DFT results

Within r2SCAN+rVV10, wurtzite AlN with Ca on 33.3% of the cation sites and V on 16.7% of the cation sites (stress-free, one quasi-random Al24Ca16V8N48 cell, single domain) (remark: not checked against measurements) is found to have an elastic stiffness C$_{11}$ of 163 GPa, an elastic stiffness C$_{12}$ of 65 GPa, an elastic stiffness C$_{13}$ of 86 GPa, an elastic stiffness C$_{33}$ of 190 GPa and an elastic stiffness C$_{44}$ of 37 GPa.
the •Si≡Si3 defect near the SiO$_{2}$/Si(001) interface (0.7 Å into the Si from interface 2, total charge +1, reaction: Si-H + H on an anion → bare Si + H2) was studied in HSE06 + transition-state theory with a kT/h prefactor (remark: one path at one site in one model; an end point may not be fully relaxed; the reactants have a lower arrangement; this method missed its lab check), where its decadic logarithm of the forward rate constant in 1/s, corrected for zero-point energy, at 125 °C equals 9.6 and its decadic logarithm of the forward rate constant in 1/s, corrected for zero-point energy, at 400 °C equals 11.2.
Within LAK on r2SCAN geometries, an O atom (bonded to 4 In; 3.88 Å from the defect) at interstitial H (charge -1; as a hydroxyl; nearest metals Zn at 2.5 Å, Ga at 2.5 Å, Zn at 2.5 Å, In at 2.6 Å and In at 2.8 Å) in non-crystalline In–Ga–Zn oxide with [In]:[Ga]:[Zn] = 3:1:1 (remark: such values missed their lab check; a learned potential made the glass; it may ionize in a larger cell; metals trap two of the electrons, and in HSE06 such forms are almost never as stable as charge +1; includes a lasting rearrangement of the glass) is found to have a ¹⁷O quadrupole coupling constant (C_Q) of 3.07 MHz.
Within B3LYP-D4/C-PCM, the intermediate in the aqueous cleavage of the Si-C bond of Si(OH)3-C2H5 (a cluster model of a low-k film, as made or after a plasma) by OH⁻ (3 further explicit waters, etchant at 1 mol/L, associative path; at this point: adduct) is found to have a distance between the central Si and the leaving C of 1.892 Å.
The reaction N-H* + HfCl4 → N-HfCl3* + HCl at a full inhibitor layer of acetylacetone (enol) (bound by Hacac + NH2* → C5H7O2* + NH3; 3.4 per nm²) on amorphous Si$_{3}$N$_{4}$ surface with 4.3 NH$_{2}$ nm⁻² and 4.3 NH nm⁻² (supercell area of 1.16 nm²) was studied in r2SCAN+rVV10 (remark: an unconfirmed saddle; one patch of a glass that a learned potential made; the slab has a lower form), where its transition-state Bader charge of the reacting H atom equals 0.34 e, its transition-state Bader charge of the reacting Hf atom equals 2.55 e and its transition-state Bader charge of the reacting Cl atom equals -0.34 e.
The nitrogen–tin complex ($\mathrm{N_{O}}$–$\mathrm{Sn_{Si}}$) in low quartz (SiO$_{2}$) (charge 0, spin 1/2, about C1 symmetry, nucleus: O with 2 Si at 1.60 Å, 2.64 Å from the atom with the most spin) was studied in PBEsol on HSE06 geometries, where its ¹⁷O isotropic hyperfine coupling constant equals -3.94 MHz, its anisotropic part b of the ¹⁷O hyperfine interaction (A∥ = a$_{iso}$ + 2b) equals -2.09 MHz, its quadrupolar coupling constant χ of oxygen-17 equals -4.84 MHz and its integrated spin magnetization in the atom's Voronoi volume equals 0.011 electrons.
Tricarbonyl(2,3-dimethylbutadiene)ruthenium adsorbed on a full inhibitor layer of aniline (bound by aniline → C6H6N* + ½ H2; 1.9 per nm²), less one molecule per cell, on bare Ru(0001) (1.57 nm² cell) was studied in r2SCAN+rVV10 (remark: not checked against measurements), where its ΔE$_{ads}$ for the molecularly adsorbed state (negative = stable) equals -4.36 eV.
Within r2SCAN, a Ga atom (bonded to 4 O; 2.91 Å from the defect) at interstitial H (charge -1; as a hydroxyl; nearest metals Ga at 2.4 Å, Ga at 2.4 Å, Zn at 2.9 Å, Ga at 2.9 Å and Ga at 3.3 Å) in a-Ga-Zn-O (cation ratio Ga:Zn = 5:1) (remark: such values missed their lab check; a learned potential made the glass; metals trap two of the electrons, and in HSE06 such forms are almost never as stable as charge +1) is found to have a quadrupole interaction constant C_Q of the ⁷¹Ga nucleus of -16.3 MHz and an EFG asymmetry parameter η of 0.40.
Within harmonic transition-state theory on optB88-vdW//rev-vdW-DF2, the decomposition of chemisorbed or physisorbed SiH$_{2}$Cl to surface-bound SiH$_{2}$ and Cl on Co/Si-terminated CoSi(100) (remark: the same calculation in rev-vdW-DF2 missed its lab check on barriers) is found to have a log10(k$_{f}$/s⁻¹) at 200 °C of 11.6, a log10(k$_{f}$/s⁻¹) at 300 °C of 11.8, a log10(k$_{f}$/s⁻¹) at 400 °C of 11.9 and a base-10 logarithm of the per-site reverse rate constant in s⁻¹ at 300 °C and unit coverages of 12.8.
hydroxylated wurtzite ZnO(0001) with 5.6 bridging OH per nm², after replacing 3.7 OH per nm² by Cl (cell area 1.08 nm²) was studied in r2SCAN+rVV10 (remark: the polar slab has an unscreened field), where its broken backbonds per supercell equals 0.0.
A surface Cu atom (bonded to 9 Cu, and to N of the adsorbate; 0.1 Å above the adsorbate-free surface's top heavy atom) beside intact adsorbed NH3 on pristine copper (111) substrate (coverage 1.14 × 10¹⁴ cm⁻²) was studied in RPBE ΔSCF on r2SCAN+rVV10 geometries, where its BE(Cu 2p3/2) relative to the Fermi edge with single-line experimental calibration equals 932.53 eV and its Cu 2p3/2 BE shift from the substrate signal equals -0.28 eV.
carbon at the coincidence-lattice interface of molybdenum (110) with the nitrogen-terminated (0001) face of WC-type TaN (Γ = 1/1.05 atoms/nm², 15:14 interface supercell, twisted by 0.4°, TaN lattice strained 1.4% and -0.7%) was studied in r2SCAN (remark: not checked against measurements; an idealized interface, with no sites tried inside the TaN; the fracture surfaces are metastable), where its E$_{seg}$,FS (interstitial site in bulk Mo, solute on the TaN fracture surface, negative if favourable) equals -0.41 eV.